DFT results

With r2SCAN on r2SCAN+rVV10 geometries, we obtain for a surface Si atom (bonded to 3 Si, and to N of the adsorbate; 1.7 Å below the adsorbate-free surface's top heavy atom) beside reacted Al(NMe2)3 (turned into C6H18AlClN3 (with Cl from the slab, on Si)) on Si(100)-(2×1) with two Cl atoms per dimer, one at each end (coverage 0.85 × 10¹⁴ cm⁻²) (remark: other products may be lower; less sure, as electrons probably drifted into a level that the hole pulls down) a Bader charge of Si (with the core hole, counting its charge) of -0.37 e.
Calculations on Si_i diffusion in niobium carbide NbC in Fm-3m with r²SCAN yield a Bader charge of Si (in the lowest state) of 2.54 e, a magnetic moment of Si (in the lowest state) of 0 μB, a relaxation volume (in the lowest state) of 16.6 Å³, a shortest Si-C distance (in the lowest state) of 1.86 Å and a shortest Si-Nb distance (in the lowest state) of 2.35 Å.
With r²SCAN, we obtain for Sc on Si's site in Si2N2O in Cmc21 (charge -1, atom: Si with 1 O at 1.59 Å and 3 N at 1.73 Å, 3.2 Å from the defect) a Bader charge of Si (ground state) of 3.11 e and a change in the Bader charge of Si (from the perfect crystal) of -0.02 e.
With r²SCAN, we obtain for an additional silicon atom in the amorphous W39Si23N38 matrix (largest interstitial voids as initial sites, relaxed, arithmetic mean over sites) (remark: a learned potential made the glass) a Bader charge of Si (at rest) of 1.30 e, a Bader volume of Si (at rest) of 10.7 Å³, a magnetic moment of Si (at rest) of 0 μB and a distance from Si to its nearest atom (at rest) of 1.78 Å.
With r²SCAN, we obtain for Ca on La's site next to Si on Al's site in rhombohedral LaAlO3 in R-3c (charge 0, atom: Si with 6 O at 1.79 to 1.83 Å, part of the defect) a Bader charge of Si (ground state) of 3.22 e.
Calculations on a Si atom (in Cl5Si2; bonded to 3 Cl and Si) of the adsorbed product of the step Si-H* + Si2Cl6 → Si-Si(SiCl3)Cl2* + HCl (SiCl3 = trichlorosilyl) on (2×1)-reconstructed Si0.5Ge0.5(100) with each dimer atom capped by a single H (coverage 0.82 × 10¹⁴ cm⁻²) with r2SCAN on r2SCAN+rVV10 geometries (remark: one random arrangement of the alloy; the product may have lower forms) yield a Bader charge of Si (ground state) of 2.03 e, a Bader charge of Si (with the core hole, counting its charge) of 1.35 e and an adsorbate's gain of Bader electrons with the core hole (which overstates the charge transfer) of 0.35.
With r2SCAN on r2SCAN+rVV10 geometries, we obtain for a Si atom (bonded to N and 3 C; one of 2 alike) of intact adsorbed SiMe3(NHSiMe3) on bare Ge(100), with buckled dimers (p(2×2)) (coverage 0.78 per nm²) a Bader charge of Si (ground state) of 2.84 e, a Bader charge of Si (with the core hole, counting its charge) of 2.01 e, an adsorbate's gain of Bader electrons with the core hole (which overstates the charge transfer) of 0.18 and a range of the initial-state Si 2p3/2 shifts over the like atoms (highest less lowest) of 0.10 eV.
With r2SCAN on r2SCAN+rVV10 geometries, we obtain for a Si atom (in C3H9Si; bonded to 3 C, and to O of the surface) of reacted SiHMe3 (split into C3H9Si (on O) and H (on La)) on adsorbate-free hexagonal La2O3(0001) (coverage 0.83 × 10¹⁴ cm⁻²) (remark: other products may be lower; a little less sure, as it converged slowly) a Bader charge of Si (with the core hole, counting its charge) of 2.20 e and an adsorbate's gain of Bader electrons with the core hole (which overstates the charge transfer) of 0.27.